Within RPBE//rev-vdW-DF2, the surface reaction SiH2Cl2(ad) → SiH2Cl(ad) + Cl(ad) on the Si termination of C54-TiSi2(111) in the presence of 17.6 preadsorbed Ti atoms per nm² (supercell area of 1.36 nm²) (remark: the program warned about an electronic state; an adsorbed state may be short-lived; no saddle, as the path falls straight to the products; a reactant or product has no intact minimum; further bonds break past the saddle) is found to have an energy of the proposed path's top above the separately adsorbed products of 3.66 eV.
Within r2SCAN+rVV10//rev-vdW-DF2, the dissociation of adsorbed MoOI2 into adsorbed MoOI and I on O-precovered Mo(110) (10.7 O atoms per nm²) (supercell area of 1.12 nm²) (remark: the same calculation in rev-vdW-DF2 missed its lab check on clean surfaces' barriers; the layer rearranges into a higher form than its reference, and a lower one may exist; the layer has a lower arrangement that the search missed; the barrier may be too high, as the path starts above the reactants' lowest state; no saddle, and the path may rise further) is found to have an energy of the proposed path's top above the separately adsorbed products of 2.58 eV.
the formation of O2* and O* from O3* on the Ru(0001) slab with EtCp preadsorbed at a surface density of 1.3 nm⁻² (supercell area of 1.59 nm²) was studied in r2SCAN+rVV10//rev-vdW-DF2 (remark: the same calculation in rev-vdW-DF2 missed its lab check on clean surfaces' barriers; an adsorbed state may be short-lived; only a state on top of the layer, and a chemisorbed one may have been missed; no saddle, as the path falls straight to the products; a reactant or product has no intact minimum; further bonds break past the saddle), where its energy of the proposed path's top above the separately adsorbed products equals 1.16 eV.